First-principles data

rhombohedral Cd5S3Se2 [R3m], Cl(S) defect (site 1 of 3), 16.7% Cl substitution
functional: PBEsol
remark: doubtful
net magnetic moment of the simulation cell (spin only): 0.167 μB
maximum local spin moment: 0.038 μB

HfZrTaSe6, Bi(Se) defect (next to 2 Ta and 1 Zr) in a sheet, on 1 of 18 sublattice sites
functional: PW91
density of states N(E) averaged over approximately EF ± 0.4 eV: 0.331 states/eV per atom

BeZnS2 [R3m], (11-20) surface, 9.0 Å film
functional: HSE06
theoretical bandgap energy: 3.7 eV

trigonal CdZn3O4 [P3m1]
functional: PW91
theoretical E_LUMO − E_HOMO: 0.095 eV

HfSiO4 [Cmmm], (010) surface, 6.5 Å film
functional: HSE06@PBE
ionization energy: 8.6 eV

(100)-oriented tetragonal Ca2Au2Pb surface [P4/mbm], 4.0 Å thick film
functional: PBEsol
WF: 3.4 eV

Ga4AlAs5 [Cm]
functional: PBE
remark: doubtful
mass density: 4.774 g/cm^3

(100)-oriented orthorhombic PtNiGeSi surface [Pmn2_1], 7.1 Å thick film
functional: PBE
WF: 4.7 eV

SrMg2FeH8 [P-3m1], neutral Fe-on-Mg antisite, 36-atom cell
functional: HSE06
remark: doubtful
theoretical widest DOS gap near the Fermi level EF: 3.086 eV

orthorhombic Hf3ZrAl12 [Amm2]
functional: r²SCAN
volume per atom: 17 Å³ per atom

trigonal TaWSSe3 [P3m1], Te(S) defect, on 1 of 4 sublattice sites
functional: r²SCAN+rVV10
density of states N(E) averaged over approximately EF ± 0.4 eV: 0.321 states/eV per atom

breithauptite (nickel antimonide) [P6_3/mmc], (11-20) face, 3.9 Å thick film
functional: LDA
remark: doubtful: it includes the strain energy of another functional's geometry
surface energy per unit area: 1.0 J/m2

diamond cubic Si [Fd-3m], (111) surface, 12.6 Å film, hydrogen-capped
functional: PBE
slab thickness between the outermost non-H nuclei: 10.20 Å
shortest distance between non-H atoms: 2.359 Å

Al2PSb [R3m], Sn substituting for Sb, 1 in 7
functional: MACE-MPA-0 (machine-learned potential)
substitutional energy: 0.7 eV

InGaPAs [R3m], (11-20) surface, 8.3 Å film
functional: PBE
ionization energy: 5.1 eV

(110)-oriented orthorhombic Ga3AsN2 surface [Cmc2_1], 10.3 Å thick film
functional: WC
electron affinity: 4.2 eV